With r²SCAN+rVV10, we obtain for a lanthanum fluoride selenide (0001) (P6<sub>3</sub>/mmc)/molybdenum disulfide (0001) (P6<sub>3</sub>/mmc) stack a work of separation of 0.211 J m-2, a shortest distance across the interface of 2.80 Å and an interface dipole Δ of -0.217 eV.